DFT results

Formula  Symmetry  Case  Functional  Remark  Result
χ-WCo$_{3}$  -  Na atom occupying a W lattice site ($\mathrm{Na_{W}}$), 1 out of 6  DFT-PBEsol  -  electronic density of states near the Fermi level (within about 0.4 eV) 1.117 states/eV per atom; net spin magnetisation per cell 0.000 Bohr magnetons; largest local spin magnetic moment μ$_{spin}$ 0.000 Bohr magnetons
Y$_{8}$As$_{4}$P$_{3}$S  R$\bar{3}$m, rhombohedral  Se atom occupying a P lattice site ($\mathrm{Se_{P}}$), 1 out of 6  r2SCAN+SOC  -  electronic density of states near the Fermi level (within about 0.4 eV) 0.190 states/eV per atom
Ba$_{5}$Al$_{5}$P  P$\bar{6}$m2, hexagonal  neutral P vacancy defect ($\mathrm{Vac_{P}}$), 44 atoms/cell  DFT-HSE06  -  electronic density of states near the Fermi level (within about 0.4 eV) 0.358 states/eV per atom
BaSrMgPd  R3m, rhombohedral  -  DFT-r2SCAN  -  electronic density of states near the Fermi level (within about 0.4 eV) 0.732 states/eV per atom
Rh2Cu  P-3m1  Co substituting for Cu, 1 in 9  DFT-HSE06  doubtful: the cells may be in different spin or electronic states, so their differences needn't come from the stated change  electronic density of states near the Fermi level (within about 0.4 eV) 0.592 states/eV per atom; spin polarization ratio near the Fermi energy -54.62 %; net spin magnetisation per cell 24.97 Bohr magnetons
PuNi$_{2}$Si$_{2}$  I4/mmm, tetragonal  -  DFT-r2SCAN  -  electronic density of states near the Fermi level (within about 0.4 eV) 1.026 states/eV per atom; spin polarization ratio near the Fermi energy -0.22 %; largest local spin magnetic moment μ$_{spin}$ 4.780 Bohr magnetons
Pt$_{2}$PdAl  Fmmm, orthorhombic  neutral Al on the Pt site ($\mathrm{Al_{Pt}}$) (12-fold site), 32 atoms/cell  MVS  -  electronic density of states near the Fermi level (within about 0.4 eV) 0.426 states/eV per atom
Sc$_{3}$VRu$_{4}$  P4/mmm, tetragonal  Hf atom occupying a Sc lattice site ($\mathrm{Hf_{Sc}}$) (14-fold site), 1 out of 12  DFT-r2SCAN  -  electronic density of states near the Fermi level (within about 0.4 eV) 0.505 states/eV per atom
La8P3NTe4  R-3m  neutral P-on-Te antisite (site 2 of 2), 32-atom cell  DFT-HSE06  -  electronic density of states near the Fermi level (within about 0.4 eV) 0.315 states/eV per atom
Cs$_{2}$PdCuCl$_{6}$  I4/mmm, tetragonal  -  optPBE-vdW  -  electronic density of states near the Fermi level (within about 0.4 eV) 0.300 states/eV per atom
TaNb$_{3}$O$_{8}$  Immm, orthorhombic  -  DFT-HSE06  -  electronic density of states near the Fermi level (within about 0.4 eV) 0.150 states/eV per atom
LaPtGe$_{3}$  P2/m, monoclinic  -  HISS  -  electronic density of states near the Fermi level (within about 0.4 eV) 0.241 states/eV per atom